Relaxed structures from a DFT study of Ru substituting for Al at the coincidence interface of Al3Sc(111) with Ti(0001)

They can include metastable forms and reference structures, such as a clean host or a free molecule. Learned potentials proposed many of the starting structures, and made any amorphous part.

A periodic cell (Al53RuSc18Ti48), relaxed in r2SCAN with the first 24 atoms held:
120
Lattice="8.6688 5.0049 0 -8.6688 5.0049 0 -2.8896 1.6683 23.6332" pbc="T T T"
Ti -2.883 1.686 19.965
Ti -1.45 4.169 19.965
Ti -8.686 6.691 19.965
Ti -5.773 6.691 19.965
Ti -2.906 6.691 19.965
Ti 0.006 6.691 19.965
Ti 2.873 6.691 19.965
Ti -4.34 9.174 19.965
Ti 1.44 9.174 19.965
Ti -4.34 4.182 20.167
Ti 1.44 4.182 20.167
Ti -1.45 9.187 20.167
Al -2.848 3.321 22.355
Al -0.052 3.321 22.355
Al -10.119 5.904 22.355
Al -4.34 5.904 22.355
Al 1.44 5.904 22.355
Al -5.738 8.326 22.355
Al -2.941 8.326 22.355
Al 0.041 8.326 22.355
Al 2.838 8.326 22.355
Sc -7.229 5.851 22.47
Sc -1.45 5.851 22.47
Sc 4.329 5.851 22.47
Al 1.44 2.487 1.122
Al -8.66 5.021 1.128
Al -5.801 5.024 1.123
Al -2.88 5.025 1.127
Al -0.024 5.027 1.124
Al 2.906 5.028 1.123
Al 5.76 5.028 1.123
Al -1.449 7.499 1.125
Al 4.331 7.503 1.127
Sc -1.45 2.518 1.157
Sc -4.339 7.518 1.15
Sc 1.437 7.515 1.157
Al -1.447 0.845 3.517
Al -5.78 3.348 3.516
Al -0.012 3.345 3.537
Al 2.893 3.344 3.518
Al -2.885 3.355 3.525
Sc -7.231 5.842 3.495
Sc -1.446 5.849 3.508
Al -4.337 5.851 3.517
Al 1.44 5.859 3.536
Sc 4.337 5.858 3.494
Al -0.005 8.341 3.526
Al -2.893 8.351 3.518
Al -2.874 1.7 5.871
Al -0.006 1.674 5.876
Sc -4.333 4.193 5.893
Sc 1.46 4.172 5.868
Al 4.324 4.183 5.877
Al -5.786 6.692 5.879
Al -2.904 6.691 5.87
Al 2.89 6.69 5.876
Sc -1.453 9.18 5.894
Al 1.434 9.163 5.869
Al -1.394 4.23 5.992
Al -0.016 6.615 5.991
Sc -1.462 2.485 8.25
Al -2.803 5.021 8.241
Al -1.407 7.443 8.242
Sc -4.345 7.525 8.228
Al -4.333 2.539 8.261
Al 1.382 2.643 8.277
Al -5.744 5.018 8.255
Ru -0.012 5.025 8.292
Al 2.747 5.009 8.276
Al 5.793 4.986 8.256
Sc 1.46 7.548 8.25
Al -0.021 10.007 8.261
Sc -7.211 5.85 10.53
Sc -1.421 5.837 10.546
Sc 4.34 5.838 10.531
Al 0.041 3.401 10.581
Al 2.869 3.359 10.645
Al -4.321 5.804 10.632
Al 1.419 5.785 10.581
Al -2.844 8.362 10.63
Al -5.729 3.361 10.659
Al -2.951 3.364 10.664
Al 7.237 5.8 10.662
Al -0.045 8.397 10.664
Ti -1.44 2.522 12.824
Ti -4.332 7.515 12.847
Ti 1.438 7.506 12.819
Ti -5.766 5.009 13.031
Ti -2.903 5.003 13.046
Ti 2.868 5.01 13.016
Ti -7.231 7.537 13.016
Ti -1.441 7.536 13.042
Ti -2.88 10.009 13.035
Ti -4.341 2.516 13.053
Ti -8.675 5.018 13.056
Ti 0.007 5.009 13.067
Ti -2.857 1.691 15.26
Ti -1.458 4.15 15.265
Ti -8.691 6.714 15.259
Ti -5.765 6.698 15.255
Ti -2.912 6.7 15.257
Ti 0.021 6.713 15.263
Ti 2.853 6.69 15.257
Ti -4.339 9.167 15.256
Ti 1.454 9.152 15.259
Ti -4.339 4.191 15.376
Ti 1.452 4.178 15.366
Ti -1.453 9.188 15.377
Ti -1.45 2.51 17.631
Ti -4.339 7.517 17.625
Ti 1.441 7.517 17.631
Ti -4.339 2.542 17.741
Ti -5.759 5 17.745
Ti -2.92 5.001 17.747
Ti 0.024 4.998 17.744
Ti 2.859 4.999 17.741
Ti -7.228 7.548 17.742
Ti -1.451 7.547 17.746
Ti -2.87 10.005 17.745
Ti -0.03 10.005 17.741

A periodic cell (Al53RuSc18Ti48), relaxed in r2SCAN with the first 24 atoms held:
120
Lattice="8.6688 5.0049 0 -8.6688 5.0049 0 -2.8896 1.6683 23.6332" pbc="T T T"
Ti -2.883 1.686 19.965
Ti -1.45 4.169 19.965
Ti -8.686 6.691 19.965
Ti -5.773 6.691 19.965
Ti -2.906 6.691 19.965
Ti 0.006 6.691 19.965
Ti 2.873 6.691 19.965
Ti -4.34 9.174 19.965
Ti 1.44 9.174 19.965
Ti -4.34 4.182 20.167
Ti 1.44 4.182 20.167
Ti -1.45 9.187 20.167
Al -2.848 3.321 22.355
Al -0.052 3.321 22.355
Al -10.119 5.904 22.355
Al -4.34 5.904 22.355
Al 1.44 5.904 22.355
Al -5.738 8.326 22.355
Al -2.941 8.326 22.355
Al 0.041 8.326 22.355
Al 2.838 8.326 22.355
Sc -7.229 5.851 22.47
Sc -1.45 5.851 22.47
Sc 4.329 5.851 22.47
Al 1.438 2.492 1.123
Al -8.659 5.027 1.124
Al -5.804 5.027 1.124
Al -2.881 5.027 1.124
Al -0.024 5.028 1.123
Al 2.899 5.027 1.125
Al 5.756 5.027 1.124
Sc -4.342 7.519 1.149
Al -1.452 7.498 1.122
Al 4.327 7.498 1.122
Sc -1.452 2.515 1.151
Sc 1.437 7.519 1.151
Al -1.454 0.854 3.518
Al -5.792 3.348 3.518
Al -2.896 3.349 3.516
Al -0.012 3.349 3.522
Al 2.884 3.348 3.52
Sc -7.235 5.853 3.497
Al -4.345 5.857 3.517
Sc -1.454 5.853 3.494
Al 1.436 5.856 3.521
Sc 4.325 5.854 3.497
Al -2.902 8.354 3.517
Al -0.007 8.355 3.516
Al -2.891 1.688 5.876
Al -0.01 1.69 5.884
Al -7.234 4.178 5.876
Sc -4.345 4.186 5.893
Al -1.454 4.18 5.875
Sc 1.439 4.184 5.898
Al 4.326 4.184 5.881
Al -5.786 6.69 5.881
Al -2.904 6.692 5.875
Al -0.004 6.692 5.876
Al 2.875 6.686 5.886
Sc -1.453 9.194 5.892
Al -0.006 5.019 8.244
Sc -4.343 7.524 8.237
Al -4.349 2.544 8.254
Sc -1.449 2.528 8.252
Al 1.465 2.568 8.327
Al -5.776 5.016 8.261
Al -2.924 5.018 8.265
Al 2.855 4.973 8.327
Al 5.781 5.014 8.26
Sc 1.432 7.516 8.253
Al -1.463 7.55 8.266
Al -0.03 10.021 8.254
Sc -7.254 5.843 10.544
Sc -1.439 5.849 10.541
Sc 4.327 5.886 10.543
Al -5.74 3.4 10.649
Al 0.129 3.386 10.639
Al 1.476 5.722 10.639
Al 7.2 5.792 10.648
Al -2.96 3.405 10.653
Al -4.37 5.897 10.68
Al -2.948 8.363 10.68
Al -0.084 8.388 10.654
Ru 2.853 3.373 10.965
Ti -1.441 2.515 12.813
Ti 1.443 7.512 12.815
Ti -4.35 2.53 13.044
Ti -8.691 5.021 13.043
Ti -5.773 5.017 13.033
Ti -2.876 5.028 13.048
Ti 0.069 4.976 12.995
Ti 2.909 5.018 13.028
Ti -7.221 7.499 13.033
Ti -4.332 7.514 12.958
Ti -1.449 7.5 13.049
Ti -2.888 10.012 13.032
Ti -1.423 4.15 15.244
Ti 0.036 6.68 15.246
Ti -2.86 1.692 15.252
Ti -8.7 6.695 15.265
Ti -5.777 6.676 15.299
Ti -2.884 6.681 15.304
Ti 2.863 6.704 15.263
Ti -4.326 9.187 15.297
Ti 1.45 9.152 15.252
Ti -4.326 4.188 15.36
Ti 1.471 4.166 15.369
Ti -1.445 9.176 15.361
Ti -1.449 2.512 17.631
Ti 1.439 7.514 17.632
Ti -4.337 2.534 17.741
Ti -5.754 4.992 17.742
Ti -2.914 4.992 17.746
Ti 0.022 4.998 17.733
Ti -4.34 7.516 17.653
Ti -1.441 7.548 17.747
Ti -2.86 10.004 17.743
Ti -0.021 10.006 17.74
Ti 2.859 4.998 17.75
Ti -7.229 7.548 17.752

A slab (Al53RuSc18Ti48, net moment 13.1 μB), relaxed in r2SCAN with the first 24 atoms held:
120
Lattice="8.6688 5.0049 0 -8.6688 5.0049 0 0 0 34.34" pbc="T T F"
Ti -2.883 1.686 13.433
Ti -0.016 1.686 13.433
Ti 2.897 1.686 13.433
Ti -1.449 4.169 13.433
Ti 4.33 4.169 13.433
Ti -2.906 6.691 13.433
Ti 0.007 6.691 13.433
Ti 2.873 6.691 13.433
Ti 1.44 9.174 13.433
Ti -4.339 4.182 13.634
Ti 1.44 4.182 13.634
Ti 7.22 4.182 13.634
Al -1.449 0.899 15.823
Al -2.848 3.321 15.823
Al -0.051 3.321 15.823
Al 2.932 3.321 15.823
Al 5.728 3.321 15.823
Al -4.339 5.904 15.823
Al 1.44 5.904 15.823
Al 0.042 8.326 15.823
Al 2.839 8.326 15.823
Sc 1.44 0.845 15.938
Sc -1.449 5.85 15.938
Sc 4.33 5.85 15.938
Ti -0.008 0.006 6.525
Ti -4.338 2.517 6.525
Ti -1.448 2.511 6.496
Ti 1.441 2.517 6.525
Ti 4.331 2.511 6.495
Ti -5.779 5.011 6.525
Ti -2.898 5.011 6.525
Ti 0 5.011 6.525
Ti 2.881 5.011 6.524
Ti 5.78 5.012 6.525
Ti -1.449 7.522 6.525
Ti 1.441 7.516 6.496
Ti -2.891 1.68 8.725
Ti -0.006 1.679 8.725
Ti 2.888 1.68 8.725
Ti -7.228 4.177 8.725
Ti -1.449 4.178 8.725
Ti 4.33 4.177 8.725
Ti -2.895 6.684 8.725
Ti -0.002 6.685 8.725
Ti 2.884 6.684 8.725
Ti -4.339 4.181 8.772
Ti 1.441 4.182 8.771
Ti 7.22 4.181 8.772
Ti -1.448 2.512 11.13
Ti 4.331 2.512 11.129
Ti 1.441 7.517 11.129
Ti -4.338 2.548 11.216
Ti 1.441 2.548 11.216
Ti -5.752 4.996 11.217
Ti -2.925 4.996 11.216
Ti 0.027 4.997 11.216
Ti 2.855 4.996 11.216
Ti 5.807 4.996 11.217
Ti 8.634 4.996 11.216
Ti -1.448 7.553 11.216
Al -2.878 1.687 18.223
Al -0.022 1.688 18.22
Al 2.903 1.69 18.221
Al -1.449 4.156 18.219
Sc 1.442 4.182 18.246
Al 4.331 4.16 18.219
Al -2.911 6.695 18.223
Al 0.017 6.698 18.22
Al 2.871 6.696 18.221
Al 1.442 9.169 18.222
Sc -4.338 4.186 18.254
Sc 7.218 4.179 18.253
Al -0.002 0.011 20.61
Al -4.335 2.516 20.609
Sc -1.452 2.506 20.588
Al 1.441 2.517 20.61
Sc 4.332 2.514 20.595
Al -5.774 5.025 20.617
Al -2.901 5.016 20.629
Al 0.001 5.016 20.609
Al 2.887 5.018 20.61
Al 5.775 5.007 20.617
Al -1.451 7.529 20.629
Sc 1.448 7.528 20.587
Sc 1.449 0.856 22.964
Al -2.89 3.341 22.971
Al -5.764 3.369 22.969
Al -0.008 3.351 22.968
Al 2.881 3.354 22.959
Sc -1.433 5.843 22.955
Sc 4.329 5.845 22.964
Al 7.214 5.827 22.967
Al 1.441 5.857 22.968
Al 0.006 8.357 22.971
Al -4.291 5.899 23.075
Al -2.909 8.29 23.077
Al 0.046 1.676 25.343
Al 4.368 4.118 25.333
Sc -4.338 4.166 25.336
Sc 1.438 4.189 25.284
Sc 7.24 4.197 25.336
Al -5.702 6.693 25.331
Al 2.915 6.651 25.343
Al -7.215 4.219 25.352
Al -1.495 4.303 25.36
Ru -2.92 6.706 25.356
Al -0.131 6.67 25.363
Al 5.752 6.661 25.353
Sc -1.43 2.517 27.615
Sc 1.447 7.505 27.616
Al 2.918 5.026 27.747
Al -2.838 5.069 27.684
Sc -4.306 7.503 27.657
Al -1.464 7.451 27.686
Al 0.032 0.021 27.804
Al 1.452 2.486 27.754
Al -5.829 5.004 27.846
Al 0.014 5.009 27.769
Al 5.765 5.068 27.841
Al 4.345 7.486 27.804

A slab (Al53RuSc18Ti48, net moment 13.1 μB), relaxed in r2SCAN with the first 24 atoms held:
120
Lattice="8.6688 5.0049 0 -8.6688 5.0049 0 0 0 34.34" pbc="T T F"
Ti -2.883 1.686 13.433
Ti -0.016 1.686 13.433
Ti 2.897 1.686 13.433
Ti -1.449 4.169 13.433
Ti 4.33 4.169 13.433
Ti -2.906 6.691 13.433
Ti 0.007 6.691 13.433
Ti 2.873 6.691 13.433
Ti 1.44 9.174 13.433
Ti -4.339 4.182 13.634
Ti 1.44 4.182 13.634
Ti 7.22 4.182 13.634
Al -1.449 0.899 15.823
Al -2.848 3.321 15.823
Al -0.051 3.321 15.823
Al 2.932 3.321 15.823
Al 5.728 3.321 15.823
Al -4.339 5.904 15.823
Al 1.44 5.904 15.823
Al 0.042 8.326 15.823
Al 2.839 8.326 15.823
Sc 1.44 0.845 15.938
Sc -1.449 5.85 15.938
Sc 4.33 5.85 15.938
Ti -0.008 0.008 6.524
Ti -4.339 2.519 6.524
Ti -1.449 2.513 6.496
Ti 1.441 2.519 6.524
Ti 4.33 2.513 6.495
Ti -5.779 5.013 6.525
Ti -2.898 5.013 6.524
Ti 0 5.014 6.525
Ti 2.881 5.013 6.524
Ti 5.779 5.013 6.524
Ti -1.449 7.524 6.524
Ti 1.441 7.518 6.496
Ti -2.892 1.681 8.725
Ti -0.006 1.681 8.725
Ti 2.887 1.681 8.725
Ti -7.228 4.179 8.725
Ti -1.449 4.179 8.725
Ti 4.33 4.179 8.724
Ti -2.896 6.686 8.724
Ti -0.002 6.686 8.725
Ti 2.883 6.686 8.725
Ti -4.339 4.183 8.771
Ti 1.44 4.183 8.771
Ti 7.22 4.183 8.771
Ti -1.448 2.513 11.13
Ti 4.331 2.513 11.129
Ti 1.441 7.517 11.129
Ti -4.338 2.548 11.215
Ti 1.441 2.549 11.216
Ti -5.752 4.997 11.216
Ti -2.924 4.997 11.216
Ti 0.027 4.997 11.216
Ti 2.855 4.997 11.216
Ti 5.807 4.997 11.216
Ti 8.634 4.997 11.215
Ti -1.448 7.554 11.215
Al -2.881 1.692 18.223
Al -0.023 1.692 18.222
Al 2.9 1.691 18.222
Sc -4.342 4.184 18.25
Al -1.451 4.162 18.22
Al 4.328 4.162 18.22
Sc 7.217 4.185 18.249
Al -2.913 6.697 18.221
Al 0.011 6.697 18.222
Al 2.866 6.697 18.222
Al 1.437 9.168 18.222
Sc 1.44 4.183 18.256
Al -0.01 0.015 20.619
Al -4.342 2.523 20.619
Sc -1.453 2.521 20.592
Al 1.437 2.518 20.618
Sc 4.328 2.518 20.586
Al -5.786 5.02 20.618
Al -2.9 5.019 20.611
Al -0.004 5.019 20.616
Al 2.883 5.021 20.618
Al 5.773 5.021 20.617
Al -1.451 7.528 20.611
Sc 1.435 7.523 20.592
Al -1.452 0.847 22.985
Sc 1.433 0.845 22.983
Al -0.018 3.349 22.981
Al -5.784 3.356 22.983
Al -2.895 3.357 22.984
Al 2.886 3.353 22.972
Al 5.772 3.361 22.976
Al -4.347 5.851 22.974
Sc -1.458 5.861 22.961
Al 1.437 5.87 22.981
Sc 4.331 5.866 22.983
Al -0.009 8.355 22.983
Sc -4.337 4.201 25.339
Sc 1.441 4.185 25.324
Sc 7.208 4.179 25.34
Al -2.891 6.687 25.326
Al 0.018 1.645 25.374
Al -2.901 1.689 25.384
Al 2.859 1.655 25.374
Al -7.237 4.194 25.384
Al -1.418 4.23 25.393
Al 4.342 4.226 25.374
Al -0.026 6.639 25.395
Al 2.929 6.689 25.373
Ru 0.078 4.97 27.45
Sc -4.297 7.499 27.648
Sc -1.412 2.537 27.706
Al -2.706 5.045 27.715
Al -1.378 7.351 27.718
Sc 1.442 7.481 27.705
Al -4.315 2.502 27.832
Al 1.445 2.55 27.771
Al -8.647 5.008 27.832
Al 2.86 5.003 27.771
Al 5.724 5.043 27.828
Al -5.828 5.052 27.831
